Computed values

Sn2In2Te5 (space group P3m1) (21% unlike-species pairs, P3m1 ordering) was studied in HSE06, where its density of states within about 0.4 eV of the Fermi level equals 0.297 states/eV per atom. Zn3Hg3Se5Te (space group C2/m) (on the lattice of Zn3Sn3Se5Te) was studied in r2SCAN, where its density of states within about 0.4 eV of the Fermi level equals 0.260 states/eV per atom. In3Ga3PSb5 (space group Pmm2) (under biaxial strain of -2.4% in the (001) plane) was studied in r2SCAN, where its density of states within about 0.4 eV of the Fermi level equals 0.344 states/eV per atom, its energy relative to the unstrained cell equals -6.847 meV/atom and its mean in-plane stress, positive in tension equals -0.125 GPa. FeCo3Pd (space group P-1) (+1% strain applied along the [010] axis) was studied in PBEsol, where its density of states within about 0.4 eV of the Fermi level equals 1.055 states/eV per atom, its spin polarisation near the Fermi level equals -57.14 %, its largest spin moment on one atom equals 2.696 μB, its energy relative to the unstrained cell equals 0.818 meV/atom and its uniaxial stress, positive in tension equals 2.229 GPa. Within r2SCAN+rVV10, Ir2CoPdSi2 (space group P3m1) (under biaxial strain of -1% in the (0001) plane) is found to have a density of states within about 0.4 eV of the Fermi level of 0.490 states/eV per atom, a spin polarisation near the Fermi level of -24.32 %, a largest spin moment on one atom of 1.619 μB, an energy relative to the unstrained cell of 3.292 meV/atom and a mean in-plane stress, positive in tension of -3.879 GPa. Within PBEsol, Ni8AuCuSn2 (space group P3m1) is found to have a density of states within about 0.4 eV of the Fermi level of 1.038 states/eV per atom. Within HSEsol+SOC, SrPtIn (space group Pnma) is found to have a density of states within about 0.4 eV of the Fermi level of 0.437 states/eV per atom. Within PBEsol, YMn2Co2 (space group I4/mmm) (-1% biaxial strain in the (110) plane) (remark: doubtful) is found to have a density of states within about 0.4 eV of the Fermi level of 0.968 states/eV per atom, a largest spin moment on one atom of 2.458 μB, an energy relative to the unstrained cell of 2.299 meV/atom and a mean in-plane stress, positive in tension of -2.324 GPa. Within HSE12, Ta6NbWC4N4 (space group Fmm2) (-1% strain applied along the [010] axis) is found to have a density of states within about 0.4 eV of the Fermi level of 0.309 states/eV per atom. Within PBEsol, Ba2CaCu2Tl2O8 (space group I4/mmm) (at p = 16 GPa) is found to have a density of states within about 0.4 eV of the Fermi level of 0.154 states/eV per atom. Within r2SCAN, HfWO4 (space group P4/nmm) (under biaxial strain of +2% in the (001) plane) is found to have a density of states within about 0.4 eV of the Fermi level of 0.639 states/eV per atom, an energy relative to the unstrained cell of 16.79 meV/atom and a mean in-plane stress, positive in tension of 13.41 GPa. Within r2SCAN, Mg2In4AlZnSn4 (space group I222) (remark: doubtful) is found to have a density of states within about 0.4 eV of the Fermi level of 0.335 states/eV per atom. Ta4Cr3C7 (space group R3) (parallel spins) was studied in PBEsol, where its density of states within about 0.4 eV of the Fermi level equals 0.509 states/eV per atom, its spin polarisation near the Fermi level equals 25.82 % and its largest spin moment on one atom equals 1.664 μB. Within AM05, Pd9AuSn2 (space group P-3m1) is found to have a density of states within about 0.4 eV of the Fermi level of 0.502 states/eV per atom. Within MS-B86bl, Hf4CO (space group Pmmm) is found to have a density of states within about 0.4 eV of the Fermi level of 0.443 states/eV per atom. Within PBEsol, NbGeSi2O8 (space group Pm) is found to have a density of states within about 0.4 eV of the Fermi level of 0.108 states/eV per atom. Pt6CoSi7 (space group P4/mmm) was studied in PBEsol, where its density of states within about 0.4 eV of the Fermi level equals 0.431 states/eV per atom. Within r2SCAN+D3(BJ), W2V2S5Te3 (space group Pm) ((100)-plane biaxial strain: -2.25%, cell clamped out of plane) is found to have a density of states within about 0.4 eV of the Fermi level of 0.510 states/eV per atom, an energy relative to the unstrained cell of 7.855 meV/atom and a mean in-plane stress, positive in tension of -2.776 GPa. ZrW4Se10 (space group P-3m1) was studied in r2SCAN, where its density of states within about 0.4 eV of the Fermi level equals 0.419 states/eV per atom. Within TASK, TiMo2TaS8 (space group P-6m2) (+1.6% uniaxial strain along [1-100], other dimensions held) is found to have a density of states within about 0.4 eV of the Fermi level of 0.281 states/eV per atom. PbSn4HgSe6 (space group P2/m) (under biaxial strain of +3% in the (010) plane) was studied in v2-sregTM, where its density of states within about 0.4 eV of the Fermi level equals 0.193 states/eV per atom. AuSe (space group C2/c) was studied in TM, where its density of states within about 0.4 eV of the Fermi level equals 0.272 states/eV per atom. IrCoCu2Al6 (space group P3m1) was studied in HSEsol, where its density of states within about 0.4 eV of the Fermi level equals 0.205 states/eV per atom. HfMn2Ni9 (space group I4/mmm) (I4/mmm order with 56% unlike pairs) was studied in PBEsol, where its density of states within about 0.4 eV of the Fermi level equals 0.976 states/eV per atom, its spin polarisation near the Fermi level equals 15.66 %, its largest spin moment on one atom equals 3.153 μB and its energy relative to the P4/mmm order equals 4.672 meV/atom.